compound; space group; case; functional; remark; result
protolysis reaction ScCl3(g) + HN(CH3)2(g) → Sc(N(CH3)2)Cl2(g) + HCl(g); -; -; ωB97X-D3(BJ); -; "reaction entropy ΔSr (298 K, 1 bar) -15.7 J/(mol K); zero-point energy correction to the reaction enthalpy -13.8 kJ mol⁻¹"
wurtzite-structure GaN containing 16.7 at.% zinc and 8.33 at.% tantalum relative to total cations; -; 0 GPa, Ga36Zn8Ta4N48 quasirandom supercell, single configuration, one polar domain; HSE06; not checked against measurements; "33 component of the piezoelectric stress tensor e 0.85 C m⁻²; 31 component of the piezoelectric stress tensor e -0.33 C m⁻²; 15 component of the piezoelectric stress tensor e -0.22 C m⁻²; effective e31 of a clamped film -0.59 C m⁻²"
Si(100)-(2×1):H with one H per dimer atom; -; reaction Mo(C6H6)2 → Mo(C6H6)* + C6H6, 1.18 nm² periodic slab model; rev-vdW-DF2//r2SCAN+rVV10; "not checked against measurements; other bonds change too"; product desorption energy 0.36 eV
a-SiO2 slab with 4.1 surface OH per nm²; -; "(cyclopentadienyl)tris(dimethylamido)hafnium adsorbed on a full inhibitor layer of butyl(dimethylamino)dimethylsilane (bound by SiMe2(nBu)(NMe2) + H* → SiC6H15* + C2H7N; 2.1 per nm²), less one molecule per cell,, at a gas pressure of 10 Pa, in a 1.45 nm² simulation cell"; transition-state theory on ωB97M-V//r2SCAN+rVV10; "not checked against measurements; one patch of a glass that a learned potential made; the slab has a lower form; with estimated vibrations"; log10 of the equilibrium fractional coverage by the intact molecule at 250 °C, ignoring reactions -5.7
the reaction CCH2CHC* → CCHCHC* + H* on Ru(0001); -; -; RPBE//rev-vdW-DF2; -; intrinsic activation energy of the surface step, from the adsorbed reactant 0.48 eV
Re2Al; I4/mmm; off-center O_Re; PBEsol; not checked against measurements; "formation energy above that of the most favorable O site, at the Re-rich extreme where the formation energy of a native defect falls to zero 1.59 eV; formation energy above that of the most favorable O site, at the Al-rich extreme where the formation energy of a native defect falls to zero 0.67 eV; E_f − E_f,min for O sites at mid-range chemical potentials 1.13 eV"
wurtzite AlN; -; (0001) film at +2% biaxial strain, lowest unconstrained path found for polarization reversal in 48 formula units; HSE06 on r2SCAN+rVV10 geometries; -; calculated energy band gap (at the transition state) 4.9 eV
NiSi; Pnma; brittle cleavage parallel to the (100) crystallographic plane, MnP-type structure, axes b < a < c, cut between atomic planes 0.87 Å apart, with Ni outermost on one side and Si on the other, reconstructed in a cell of 5.56 × 6.69 Å; RPBE on rescaled r2SCAN geometries; "not checked against measurements; may be of another magnetic state"; relaxed work of separation W_sep for the lowest-energy structure found with r2SCAN (both surfaces combined) 3.36 J m-2
elementary step RhCl(PF3)2* → RhCl(PF3)* + PF3* on Rh(111) at an Si precoverage of 10.2 nm⁻²; -; periodic surface cell of 1.57 square nanometres; r2SCAN+rVV10//rev-vdW-DF2; "the same calculation in rev-vdW-DF2 missed its lab check on clean surfaces' barriers; the surface itself rearranges; only an estimate, as no saddle converged; the slab's lower magnetic state isn't used"; saddle-point energy with respect to the gaseous reactant -3.68 eV
wurtzite GaN with 33.3% Sc on the cation sublattice; -; (0001) thin film under 0% biaxial strain, one quasirandom Ga32Sc16N48 supercell; PBEsol; not checked against measurements; open-circuit longitudinal sound velocity along the c axis 6.93 km s⁻¹
amorphous InGaZnO4 with 6.9 OH per nm²; -; O atom (bonded to O, and to Ga of the surface) of intact adsorbed O3, coverage 0.86 per nm²; r2SCAN on r2SCAN+rVV10 geometries; "one small patch, and a learned potential made the glass; the surface is metastable, as it has a lower form; a bond of the surface opens"; "Bader charge on O in the ground state -0.59 e; Bader charge of O with the core hole (hole charge included) -0.33 e; adsorbate Bader electron gain in the core-hole state (overstates charge transfer) 0.41"
amorphous Ga2O3; -; "Ga atom (neighbours O at 1.86, 1.88, 1.91, 1.94 and 2.07 Å; nearest metal Ga at 2.80 Å; 2.57 Å from the defect) at interstitial H (charge +1; as a hydroxyl; nearest metals Ga at 2.5 Å, Ga at 2.6 Å, Ga at 2.6 Å, Ga at 3.2 Å and Ga at 3.3 Å)"; HSE06 on r2SCAN geometries; "such values missed their lab check; a learned potential made the glass"; "⁷¹Ga quadrupole coupling C_Q (eQV_zz/h) -23.7 MHz; ηQ 0.57"